Simulation summary

Formula	Theory	Remark	Hirshfeld charge on the Rh in the product [e]
vapor-phase conversion of RhH(CO)$_{3}$ into RhH$_{2}$(SH)(CO)$_{3}$ via H$_{2}$S oxidative addition	ωB97X-D3(BJ)	the path may end in a higher isomer of the product	0.23
the gas-phase oxidative addition Rh(EtCp)(CO) + CH4 → RhH(EtCp)(CH3)(CO)	ωB97X-D3(BJ)	-	0.32